First-principles data

| crystal | space group | system | functional | remark | result |
|---|---|---|---|---|---|
| AlInO6Sc2 | R3 | - | MACE-MPA-0 (machine-learned potential) | - | B_0 174 GPa |
| LuNbO4 (lutetium niobate) | P2/c | (001) surface plane, 7.8-Å-thick slab | GGA-PBE | doubtful | calculated VBM–CBM gap 3.39 eV |